DFT results

DFT (PBEsol) predicts that MgZnCd4O6 in Cm has an energy of mixing ΔE_mix (reference states: MgZn5O6 and MgCd5O6, both in space group P31m) of -4.145 meV atom⁻¹.